(010) Y<sub>2</sub>Sc<sub>3</sub>AlN<sub>6</sub> surface in C2/m, monoclinic, 9.7 Å film by B3LYP => calculated electronic band gap 1.96 eV
GeS, two-dimensional structure by GGA-PBE => calculated electronic band gap 1.66 eV
ZrSiO4 in I41/amd, (110) surface, 9.3 Å film by LDA => calculated electronic band gap 4.31 eV; vs expt.: bulk ZrSiO4 (body-centred tetragonal, I41/amd): band gap = 6.5 eV (approximate experimental value)
AlInGa2As4 in P-42m by vdW-DF-C09 => calculated electronic band gap 0.42 eV
(110) IrO<sub>2</sub> surface in P4<sub>2</sub>/mnm, tetragonal, 16.0 Å film by LDA => calculated electronic band gap 0.00 eV; vs expt.: bulk IrO2 (rutile, P42/mnm): band gap = 0 eV (metallic, no gap)
Cs<sub>2</sub>Au<sub>2</sub>Br<sub>3</sub>Cl<sub>3</sub> in Fmm2, orthorhombic by GGA-PBE => calculated electronic band gap 0.88 eV
4H-SiC in P6<sub>3</sub>mc, hexagonal by AM05 => calculated electronic band gap 2.12 eV; vs expt.: band gap = 3.26 eV (4H, below 5 K)
(100) Ge<sub>3</sub>Si surface in P-4m2, tetragonal, 9.9 Å film, hydrogen-capped by HSE03 => calculated electronic band gap 1.50 eV